DFT results

formula & case & theory & remark & result \\
\hline
zinc-blende SiC & B_C–B_Si center, global-minimum configuration found for each charge state & hybrid DFT (HSE06) & not checked against measurements & relaxation volume of the defect with charge +1, electron chemical potential at the VBM -0.6 Å^3; relaxation volume for q = +1, EF at the CBM -1.0 Å^3; (dE_f/dε_∥)_min over orientations, (001) biaxial strain, tension positive, q = +1, EF = E_VBM -16 meV/%; (dE_f/dε_∥)_max over orientations, (001) biaxial strain, tension positive, q = +1, EF = E_VBM 26 meV/%; strain sensitivity of the defect formation energy under [110] uniaxial tensile stress, signed minimum over orientations (q = +1, Fermi level at VBM) -31 meV/%; formation energy change per unit tensile strain under [110] uniaxial stress, highest value over orientations, q = +1, EF at the valence band maximum 31 meV/% \\
bixbyite In2O3 & Cu_i defect, at the energy minimum of the migration path & DFT (r2SCAN) & a rival form or path lies close; not checked against measurements & relaxation volume of the defect with charge +2, electron chemical potential at the VBM 8.5 Å^3; relaxation volume for q = +2, EF at the CBM 19.3 Å^3 \\